- cubic InAuAgZr [#216]: r2SCAN interband ε2 (0.5 eV) 6.3, interband ε2 (0.75 eV) 12, interband ε2 (1 eV) 14, interband ε2 (1.25 eV) 18, interband ε2 (1.5 eV) 21, interband ε2 (2 eV) 18
- orthorhombic In4AgBa [#63]: r2SCAN interband ε2 (3 eV) 9.8, interband ε2 (5 eV) 3.4
- tetragonal Al6PtLa [#123]: r2SCAN interband ε2 (3 eV) 18, interband ε2 (5 eV) 7.3
- orthorhombic AlRhCa [#62]: r2SCAN interband ε2 (0.5 eV) 54, interband ε2 (0.75 eV) 48, interband ε2 (1 eV) 35, interband ε2 (1.25 eV) 29, interband ε2 (1.5 eV) 20, interband ε2 (2 eV) 22
- Ba6Ag5Ga [Immm]: r2SCAN interband ε2 (0.5 eV) 85, interband ε2 (0.75 eV) 27, interband ε2 (1 eV) 12, interband ε2 (1.25 eV) 10, interband ε2 (1.5 eV) 8.5, interband ε2 (2 eV) 5.9
- tetragonal InZn2Ta [#123]: r2SCAN interband ε2 (3 eV) 13, interband ε2 (5 eV) 16
- monoclinic Zn8HfSc2 [#12]: r2SCAN interband ε2 (0.5 eV) 80, interband ε2 (0.75 eV) 53, interband ε2 (1 eV) 39, interband ε2 (1.25 eV) 27, interband ε2 (1.5 eV) 21, interband ε2 (2 eV) 20
- Ca2Cu3Ge2 [C2/m]: r2SCAN interband ε2 (0.5 eV) 32, interband ε2 (0.75 eV) 23, interband ε2 (1 eV) 30, interband ε2 (1.25 eV) 24, interband ε2 (1.5 eV) 27, interband ε2 (2 eV) 16
- hexagonal Ta2BSb [#194]: r2SCAN interband ε2 (3 eV) 15, interband ε2 (5 eV) 14
- orthorhombic Al4PdCa [#63]: r2SCAN interband ε2 (3 eV) 14, interband ε2 (5 eV) 5.3
- Sc4BSe3 [Cmmm]: r2SCAN interband ε2 (3 eV) 6.2, interband ε2 (5 eV) 9.0
- tetragonal Ga4AuAg3Sr2 [#115]: r2SCAN interband ε2 (0.5 eV) 110, interband ε2 (0.75 eV) 42, interband ε2 (1 eV) 34, interband ε2 (1.25 eV) 27, interband ε2 (1.5 eV) 22, interband ε2 (2 eV) 11